1. α-cristobalite SiO2(101) with 4.9 single silanols per nm², O atom (in C5H14OSbSeSi; bonded to C and Sb; accepting an H bond from O) of the adsorbed product of the step O-Sb(OEt)2* + Se(SiMe3)2 → O-Sb(OEt)(Se(SiMe3))* + SiMe3(OEt) (earlier: Sb(OEt)3 binds at O-H and loses OEt as EtOH), coverage 0.61 per nm²: PBEsol ΔSCF on r²SCAN+rVV10 geometries (remark: its lab check passed, but had no case like this; the product may have lower forms; less sure, as electrons probably drifted into a level that the hole pulls down) core-level O 1s binding energy (from the vacuum level of the adsorbate-free surface, calibrated to one measured line) 537.29 eV, core-level O 1s binding-energy shift (relative to the substrate's own line) -0.65 eV
2. hydroxylated (0001) surface of α-Al2O3 with a bridging OH density of 15.3 nm⁻², surface O atom (bonded to 2 Al, and to Al of the adsorbate; level with the adsorbate-free surface's top heavy atom; one of 2 alike) beside the adsorbed product of the step O-H* + O-AlEt2* → (O)2AlEt* + C2H6 (earlier: AlEt3 monomer binds at O-H and loses Et as C2H6), coverage 0.73 per nm²: r²SCAN ΔSCF on r²SCAN+rVV10 geometries (remark: its lab check passed, but had no case like this; the product may have lower forms) core-level O 1s binding energy (from the vacuum level of the adsorbate-free surface, calibrated to one measured line) 534.07 eV, core-level O 1s binding-energy shift (relative to the substrate's own line) -0.17 eV, initial-state part of the O 1s shift (relative to the substrate's own line) -0.59 eV, final-state (screening) part of the O 1s shift (relative to the substrate's own line) 0.42 eV
3. hydroxylated m-HfO2(-111) with terminal and bridging OH coverages of 2.3 and 2.3 nm⁻², surface O atom (bonded to H and Hf, and to Al of the adsorbate; 0.3 Å above the adsorbate-free surface's top heavy atom) beside intact adsorbed AlMeCl2, coverage 0.76 per nm²: HSE06 ΔSCF on r²SCAN+rVV10 geometries (remark: its lab check passed, but had no case like this; a bond of the surface opens) core-level O 1s binding energy (from the vacuum level of the adsorbate-free surface, calibrated to one measured line) 536.92 eV, core-level O 1s binding-energy shift (relative to the substrate's own line) 1.73 eV